Calculated properties

Compound; System; Method; Remark; Largest free energy barrier at 25 °C measured from the reactants or any preceding minimum [kJ mol⁻¹]
the aqueous cleavage of the Si-H bond of Si(AsH2)(SiH3)(OH)-H (a cluster model of silicon with arsenic) by F⁻; 3 further explicit waters, etchant at 1 mol/L, an alternative to the lowest path found, associative path; r2SCAN-D4/SMD//B3LYP-D4; this method missed its lab check; 69.2